| crystal | space group | case | functional | remark | result |
|---|---|---|---|---|---|
| CdIn₄P₄Se | R3m | +3.6% [11̄00]/[112̄0] shear strain | PBE0+SOC | - | theoretical band gap 1.7 eV |
| Y₄Ge₂N | I4/mmm | - | PET-OMAD-S (machine-learned potential) | - | lowest optical phonon at the zone centre (negative if imaginary) 96.42 cm⁻¹ |
| HfW2NbSi4 | Pm | - | MACE-MPA-0 (machine-learned potential) | - | bulk modulus 187 GPa |
| YInS₂ | P6₃/mmc | - | mBEEF | - | theoretical smallest direct gap 2.300 eV |
| Au2Al2SSe3 | C2 | - | r2SCAN | - | mean electron mass 0.34 electron masses |
| InLaTe₂ | R3m | - | mTASK | - | mean electron mass 0.65 electron masses |
| CaCu₂Sn₂ | C2/m | - | SG4 | - | density of states within about 0.2 eV of the Fermi level 0.362 states/eV per atom |
| K₂PtS₂ | Cmc2₁ | - | r2SCAN | without LO-TO splitting | top optical phonon 351 cm⁻¹ |